Simulation summary

| Compound | Symmetry | Case | Method | Remark | Result |
|---|---|---|---|---|---|
| Ca2MgAg | Cmmm | - | PBEsol | - | density of states within about 0.4 eV of the Fermi level 0.760 states/eV per atom; highest zone-centre vibration of the computed cell 195.3 cm⁻¹ |
| Co3HfSc2 | No. 123 | - | HSE06 | - | density of states within about 0.4 eV of the Fermi level 0.368 states/eV per atom; spin polarisation near the Fermi level 16.12 %; largest spin moment on one atom 1.506 μB |
| TaNbCo4Al6 | I4/mmm | on the lattice of TaNbRh4Al6 | PBEsol | - | density of states within about 0.4 eV of the Fermi level 0.573 states/eV per atom; spin polarisation near the Fermi level 7.06 %; largest spin moment on one atom 0.186 μB |
| Ni2RhY | No. 12 | - | r2SCAN+rVV10 | - | density of states within about 0.4 eV of the Fermi level 0.750 states/eV per atom; spin polarisation near the Fermi level -43.91 %; largest spin moment on one atom 0.533 μB |
| Ti3P4 | No. 62 | - | PBEsol | - | density of states within about 0.4 eV of the Fermi level 0.434 states/eV per atom |
| FeSi2 | Fmmm | - | PBEsol | - | density of states within about 0.4 eV of the Fermi level 0.446 states/eV per atom; highest zone-centre vibration of the computed cell 437.1 cm⁻¹; largest spin moment on one atom 1.013 μB |
| rhombohedral Bi | No. 166 | - | HSE06 | doubtful | density of states within about 0.4 eV of the Fermi level 0.131 states/eV per atom |
| GaRu4Sr2GeAs2 | No. 38 | - | r2SCAN+SOC | - | density of states within about 0.4 eV of the Fermi level 0.477 states/eV per atom |
| Al2InSe2S2 | Cm | - | PBEsol | - | density of states within about 0.4 eV of the Fermi level 0.210 states/eV per atom; shear modulus (Hill average) 34.63 GPa; Young's modulus (Hill average) 86.82 GPa; highest zone-centre vibration of the computed cell 338.0 cm⁻¹; Poisson's ratio (Hill average) 0.254; longitudinal speed of sound in a polycrystal 4.769 km/s |
| NiSbAs | No. 14 | at the lattice parameters of IrSbAs | LDA | - | density of states within about 0.4 eV of the Fermi level 0.525 states/eV per atom |
| GaV | No. 11 | - | r2SCAN+rVV10+SOC | - | density of states within about 0.4 eV of the Fermi level 0.543 states/eV per atom |
| AuPtZr4 | No. 123 | - | r2SCAN | - | density of states within about 0.4 eV of the Fermi level 0.602 states/eV per atom; highest zone-centre vibration of the computed cell 233.7 cm⁻¹ |